{"compound": "TiSi2", "space_group": "No. 70", "system": "0.2 at.% excess Ti, axis setting a < b < c", "method": "RPBE + transition-state theory with r2SCAN vibrations", "remark": "the same calculation in r2SCAN missed its lab check on diffusion in compounds; leaves out a mechanism that could be faster; a lower path may exist", "local Arrhenius slope at 300 °C, as an activation energy, of the net-transport (not tracer) diffusivity of Ti in the a direction [eV]": 3.18, "log₁₀ of the a-axis Ti diffusivity for net mass transport (not the tracer diffusivity) in cm²/s at 100 °C": -45.0, "log₁₀ of the a-axis Ti diffusivity for net mass transport (not the tracer diffusivity) in cm²/s at 300 °C": -30.1, "log₁₀ of the a-axis Ti diffusivity for net mass transport (not the tracer diffusivity) in cm²/s at 400 °C": -25.9}
{"compound": "Ti5Si3", "space_group": "No. 193", "system": "no deviation from stoichiometry", "method": "r2SCAN + transition-state theory with r2SCAN vibrations", "remark": "this method missed its lab check on diffusion in compounds; uses lower magnetic states in which it wasn't relaxed; a lower path may exist", "activation energy for net-transport (non-tracer) diffusion of Ti along the c axis at 300 °C [eV]": 3.34, "log₁₀ of the c-axis Ti diffusivity for net mass transport (not the tracer diffusivity) in cm²/s at 100 °C": -45.4, "log₁₀ of the c-axis Ti diffusivity for net mass transport (not the tracer diffusivity) in cm²/s at 300 °C": -29.7, "log₁₀ of the c-axis Ti diffusivity for net mass transport (not the tracer diffusivity) in cm²/s at 400 °C": -25.4, "c-axis diffusion prefactor D_0 for net mass transport of Ti (non-tracer) [cm²/s]": 0.5, "V_a of D_Ti parallel to the c-axis (net-transport diffusivity, not tracer) [atomic volumes]": -0.09}
{"compound": "TiSi", "space_group": "No. 62", "system": "off-stoichiometric, +0.2 at.% Ti", "method": "r2SCAN + transition-state theory with r2SCAN vibrations", "remark": "this method missed its lab check on diffusion in compounds; leaves out a mechanism that could be faster; a lower path may exist; uses lower magnetic states in which it wasn't relaxed", "local Arrhenius slope at 300 °C, as an activation energy, of the net-transport (not tracer) diffusivity of Ti in the a direction [eV]": 3.10, "log₁₀ of the a-axis Ti diffusivity for net mass transport (not the tracer diffusivity) in cm²/s at 100 °C": -45.6, "log₁₀ of the a-axis Ti diffusivity for net mass transport (not the tracer diffusivity) in cm²/s at 300 °C": -30.8, "log₁₀ of the a-axis Ti diffusivity for net mass transport (not the tracer diffusivity) in cm²/s at 400 °C": -26.8, "D_0 of Ti along the a axis for net transport (not tracer diffusion) [cm²/s]": 0.0003, "ΔV* for Ti diffusion ∥ a (net transport, not tracer) [atomic volumes]": 0.72}
{"compound": "TiAl2", "space_group": "No. 65", "system": "0.2 at.% Ti excess, a < b", "method": "r2SCAN + transition-state theory with r2SCAN vibrations", "remark": "this method missed its lab check on diffusion in compounds; uses lower magnetic states in which it wasn't relaxed; a lower path may exist", "activation energy for net-transport (non-tracer) diffusion of Ti along the c axis at 300 °C [eV]": 2.65, "log₁₀ of the c-axis Ti diffusivity for net mass transport (not the tracer diffusivity) in cm²/s at 100 °C": -39.9, "log₁₀ of the c-axis Ti diffusivity for net mass transport (not the tracer diffusivity) in cm²/s at 300 °C": -27.4, "log₁₀ of the c-axis Ti diffusivity for net mass transport (not the tracer diffusivity) in cm²/s at 400 °C": -24.0, "c-axis diffusion prefactor D_0 for net mass transport of Ti (non-tracer) [cm²/s]": 8e-05, "V_a of D_Ti parallel to the c-axis (net-transport diffusivity, not tracer) [atomic volumes]": 0.87}